Simulation summary

Task: estimate the r2SCAN+rVV10, against HSE06's band edges result for a Se-for-Br substitution (Se_Br) in SnBr4 in P21/c, No. 14.
Answer: defect's deepest level, from the nearer band edge 1.51 eV, defect's donor level, below the conduction-band bottom 2.61 eV and dopant acceptor level above the valence-band top 2.14 eV